| crystal | space group | system | functional | remark | result |
|---|---|---|---|---|---|
| Al5NbTi6 | Cmmm | +2.4% equibiaxial strain in (010), other strain components zero | r²SCAN | doubtful: the average over energy may be far from the value at the Fermi level itself, and can even change the other way | density of states within about 0.4 eV of the Fermi level 0.824 states/eV per atom |
| Ni6Nb7 | R-3m | under 10 GPa | r²SCAN | - | density of states within about 0.4 eV of the Fermi level 0.932 states/eV per atom |
| CoPtNi6Si8 | Pm | - | AM05 | - | density of states within about 0.4 eV of the Fermi level 0.275 states/eV per atom |
| CuFe2Ca3O8 | Pmmm | - | PBEsol | - | density of states within about 0.4 eV of the Fermi level 0.242 states/eV per atom; spin polarisation near the Fermi level -37.82 %; largest spin moment on one atom 2.482 μB |
| HfTa2AlC4 | P1 | P1 order with 58% unlike pairs | optB88-vdW | - | density of states within about 0.4 eV of the Fermi level 0.186 states/eV per atom |
| MgLaYAl | P-43m | - | HSE06 | - | density of states within about 0.4 eV of the Fermi level 0.567 states/eV per atom |
| Ga2NiCo | P4mm | - | HSE06 | doubtful: the cells may be in different spin or electronic states, so their differences needn't come from the stated change | density of states within about 0.4 eV of the Fermi level 0.259 states/eV per atom |
| Mn3P | I-4 | uniaxially strained by +1.6% along [001], zero transverse strain | HSE06 | - | density of states within about 0.4 eV of the Fermi level 0.336 states/eV per atom; spin polarisation near the Fermi level -6.15 %; largest spin moment on one atom 3.313 μB |
| NiPd7 | Fm-3m | alternating spin-up and spin-down (001) planes | PBEsol | - | density of states within about 0.4 eV of the Fermi level 1.772 states/eV per atom; largest spin moment on one atom 0.760 μB; energy relative to the ferromagnetic start 68.20 meV per Ni atom |
| In2Sc4BN7 | I4mm | - | PBEsol | - | density of states within about 0.4 eV of the Fermi level 0.280 states/eV per atom |
| Ba4CuAgIn2O8 | I4/mmm | - | r²SCAN | - | density of states within about 0.4 eV of the Fermi level 0.329 states/eV per atom |
| Au6PdHf | C2/m | ordered, space group C2/m, 83% unlike pairs | HSE06 | - | density of states within about 0.4 eV of the Fermi level 0.342 states/eV per atom |
| HfTi2Zn2Al2 | C2/m | +2.25% biaxial strain in the (001) plane | HSE06 | - | density of states within about 0.4 eV of the Fermi level 0.505 states/eV per atom; energy relative to the unstrained cell 11.68 meV/atom; mean in-plane stress, positive in tension 4.920 GPa |
| Ag3AsO4 | P-43n | - | r²SCAN-L | - | density of states within about 0.4 eV of the Fermi level 0.284 states/eV per atom |
| CuNi2Sc3 | P-3m1 | -2.4% equibiaxial strain in (0001), other strain components zero | vdW-DF3-opt1 | - | density of states within about 0.4 eV of the Fermi level 0.704 states/eV per atom |
| In4Ag3CdLa4Mg4 | P-43m | - | r²SCAN+SOC | - | density of states within about 0.4 eV of the Fermi level 0.378 states/eV per atom |
| Sn2AuPt9 | P4/mmm | +1% biaxial strain parallel to (001) | r²SCAN+rVV10+SOC | - | density of states within about 0.4 eV of the Fermi level 0.739 states/eV per atom |
| Ni3TiGe2 | P63/mmc | - | LDA | - | density of states within about 0.4 eV of the Fermi level 0.715 states/eV per atom |
| HgIn4Se3 | P2/c | cell parameters taken from In4HgTe3 | LDA | - | density of states within about 0.4 eV of the Fermi level 0.360 states/eV per atom |
| GaCoGe | Pnma | -0.75% biaxial strain parallel to (001) | BEEF-vdW | - | density of states within about 0.4 eV of the Fermi level 0.628 states/eV per atom; energy relative to the unstrained cell 0.969 meV/atom; mean in-plane stress, positive in tension -1.133 GPa |
| Sn2Cu4AgNi5 | Cm | - | r²SCAN | - | density of states within about 0.4 eV of the Fermi level 0.513 states/eV per atom |
| In2Cu8Sb | C2/m | - | PBEsol | - | density of states within about 0.4 eV of the Fermi level 0.261 states/eV per atom |
| Au2GeO3 | P21/m | - | GAM | - | density of states within about 0.4 eV of the Fermi level 0.143 states/eV per atom |
| VSiC2 | P3m1 | uniaxial strain ε = +0.5% along [11-20] | PBEsol | - | density of states within about 0.4 eV of the Fermi level 0.380 states/eV per atom; energy relative to the unstrained cell 0.274 meV/atom; uniaxial stress, positive in tension 1.545 GPa |
| MnPd4Au | P-1 | - | vdW-DF-cx | - | density of states within about 0.4 eV of the Fermi level 0.829 states/eV per atom; largest spin moment on one atom 3.816 μB |
| Sn3Ni4Sb | C2/m | - | r²SCAN | - | density of states within about 0.4 eV of the Fermi level 0.454 states/eV per atom; energy relative to the Pmm2 order 1.007 meV/atom |
| RhNiPt2Al4 | Imm2 | -1.6% uniaxial strain along [010] | HSE06 | - | density of states within about 0.4 eV of the Fermi level 0.325 states/eV per atom |
| WVS2Te2 | P-6m2 | spins alternating (10-10) planes | rev-vdW-DF2 | - | density of states within about 0.4 eV of the Fermi level 0.716 states/eV per atom; largest spin moment on one atom 0.120 μB; energy relative to the ferromagnetic start 3.95 meV per V atom |
| SnPdV6 | P3 | - | HSE06 | - | density of states within about 0.4 eV of the Fermi level 0.737 states/eV per atom |
| Al8AgNi6Ir | Cmmm | - | optB88-vdW | - | density of states within about 0.4 eV of the Fermi level 0.387 states/eV per atom |
| Al2Ni2TaGe | I4/mmm | - | WC | - | density of states within about 0.4 eV of the Fermi level 0.328 states/eV per atom |
| Ga3La | I4/mmm | - | HSE06 | - | density of states within about 0.4 eV of the Fermi level 0.455 states/eV per atom |